DFT results

[BEEF-vdW] VCuAl [P4/nmm, No. 129], -1.5% biaxial (100) strain at constant perpendicular cell length: density of states within about 0.2 eV of the Fermi energy = 0.553 states/eV per atom, ΔE vs. the undeformed cell = 6.244 meV/atom, average in-plane normal stress (+ tensile, − compressive) = -4.795 GPa